First-principles data

We ran r2SCAN meta-GGA on scandium incorporated on the zirconium sublattice in ZrTiF6 [R-3m, rhombohedral] (substitution level 1/4) and found that its electronic density of states near the Fermi level (within about 0.4 eV) is 0.295 states/eV per atom, its net spin magnetic moment per cell is 0.000 μB and its maximum atom-resolved spin moment is 1.387 μB.

When a (10-10)-oriented surface of CaAu2In [P6_3/mmc, hexagonal] (film thickness 12.2 Å) is calculated with v2-sregTM, the electronic density of states near the Fermi level (within about 0.2 eV) is 0.501 states/eV per atom.

We ran SevenNet-0 (machine-learned potential) on a neutral vacancy on the lead sublattice in CsPb2F5 [I4/mmm, tetragonal] (supercell size: 32 atoms, reference: pure elements) and found that its E_f is 3.47 eV.

We ran mTASK on a (100)-oriented surface of MgCd4O5 [I-4, tetragonal] (film thickness 15.7 Å) and found that its electron affinity is 4.48 eV.

When the (001) surface of Au3Ag2In2 [P-1] (6.6 Å film) is calculated with MS-B86bl, the calculated bandgap energy is 0.00 eV.

When CsSnSb [C2/m, monoclinic] is calculated with BLYP, the electronic density of states near the Fermi level (within about 0.2 eV) is 0.140 states/eV per atom.

We ran HSE06 hybrid DFT on MgGeP2 [Fdd2] and found that its a-axis length is 8.136 Å, its b-axis lattice constant is 8.138 Å, its c is 10.61 Å, its calculated density is 3.006 g/cc, its average nearest-neighbor distance is 2.380 Å and its mean Mg–neighbor distance (4 nearest neighbors) is 2.537 Å. In experiments on MgGeP2 (sphalerite, F-43m), the density is 2.92 g/cm³ (298 K, X-ray).

When NdAlSi2 [P-3m1, trigonal] is calculated with HSE12, the magnetic moment per atom is 0.78 μ_B/atom.

When the (110) surface of AuSb [Fm-3m] (4.0 Å film) is calculated with HSE12s (remark: doubtful: it includes the strain energy of another functional's geometry), the surface energy per unit area is 0.65 J m-2.

When arsenic incorporated on the silicon sublattice in WTi2C2Si [P6_3/mmc, hexagonal] (substitution level 1/8) is calculated with r2SCAN meta-GGA, the substitution energy is -0.33 eV.

When selenium incorporated on the tellurium sublattice (site 1 of 6) in ScBi2SbTe6 [Pm, monoclinic] (substitution level 1/24) is calculated with HSE06+D3(BJ), the calculated largest energy gap near the Fermi level is 0.891 eV and the calculated HOMO-LUMO gap is 0.891 eV.

When a (010)-oriented surface of Y2PdAuAl4 [Amm2, orthorhombic] (film thickness 10.9 Å) is calculated with WC, the electronic density of states near the Fermi level (within about 0.2 eV) is 0.435 states/eV per atom.

We ran r2SCAN meta-GGA on Mg5ZnSc3As6 [R3] and found that its formation energy per atom is -0.87 eV per atom.

We ran r2SCAN+D3(BJ) on a sheet of HfZrTaS6 [P312] (2 layers) and found that its E_vac − EF is 5.30 eV.

We ran PET-MAD-S 1.6 (machine-learned potential) on YScAu2Ge2 [P3m1, trigonal] and found that its incompressibility is 99 GPa.

We ran GFN1-xTB (tight binding) on silver incorporated on the niobium sublattice in NbS [P3m1, trigonal] (substitution level 1/18) (remark: doubtful: it relaxed to a cell whose proportions differ from the given one's by over 8%) and found that its electronic density of states near the Fermi level (within about 0.4 eV) is 1.446 states/eV per atom.

When a neutral vacancy on the sulfur sublattice (site 4 of 4) in Ti3S4Se2 [P3m1, trigonal] (supercell size: 36 atoms, reference: pure elements) is calculated with r2SCAN+D3(BJ), the E_f is 3.19 eV.

We ran vdW-DF on a 2D sheet of Tl4ZrSe4 [C2/m, monoclinic] (layer count 1) and found that its calculated bandgap energy is 1.39 eV.

When MgCdHf2Pt3 [Pm, monoclinic] is calculated with r2SCAN+SOC (remark: doubtful: it includes the strain energy of another functional's geometry), the formation energy per atom is -0.86 eV per atom.

We ran DFT-LDA on the (10-10) surface of LiRhS2 [P-3m1] (6.2 Å film) and found that its electron affinity is 5.64 eV.

We ran HSE06 hybrid DFT on Mg substituting for Na (site 3 of 3) in Na3InCl6 [R3] (1 in 9) and found that its calculated largest energy gap near the Fermi level is 2.752 eV, its calculated HOMO-LUMO gap is 1.190 eV, its net spin magnetic moment per cell is 1 μB and its maximum atom-resolved spin moment is 0.458 μB.

When MoIr2Al8 [Immm, orthorhombic] is calculated with HSE06 hybrid DFT, the electronic density of states near the Fermi level (within about 0.4 eV) is 0.185 states/eV per atom.

When Pd3Ni3Ag2AuIn6 [R3, rhombohedral] is calculated with DFT (PBEsol), the electronic density of states near the Fermi level (within about 0.4 eV) is 0.489 states/eV per atom and the mixing enthalpy with respect to P3m1 PdNiAuIn2 and P3m1 PdNiAgIn2 is 0.532 meV per atom.

When a sheet of MoO2Cl2 [Cc] (2 layers) is calculated with DFT-LDA (remark: doubtful), the hole eff. mass (directional harmonic avg.) is 7.135 m0.